Computed values

| Compound | Symmetry | Method | Remark | Mixing energy relative to Pt and Cu in the Fm3̄m structure [meV atom⁻¹] |
|---|---|---|---|---|
| CuPt | P4/mmm | GGA-PBEsol | doubtful: the cell and its end members may not have kept one structure | -113.7 |